{"formula": "amorphous InGaZnO4 of low density (5.53 g/cm³)", "case": "Zn atom (neighbours O at 1.91, 1.92 and 2.01 Å; H at 1.77 Å; nearest metal Zn at 3.13 Å; 1.77 Å from the defect) at an O vacancy holding two H (charge +1; as two H on metals; the missing O was bonded to 1 Ga and 2 Zn; nearest metals Zn at 1.8 Å, Ga at 2.2 Å, Zn at 2.5 Å, Zn at 3.3 Å and Ga at 3.7 Å)", "xc": "HSE06 on r2SCAN geometries", "remark": "a learned potential made the glass; the structure isn't a minimum in HSE06; the isotropic part lacks core polarization; this form is never the stable one in HSE06", "isotropic ⁶⁷Zn hyperfine coupling [MHz]": -44.0, "principal ⁶⁷Zn hyperfine value (smallest in size) [MHz]": -29.9, "principal ⁶⁷Zn hyperfine value (middle in size) [MHz]": -46.0, "principal ⁶⁷Zn hyperfine value (largest in size) [MHz]": -56.1}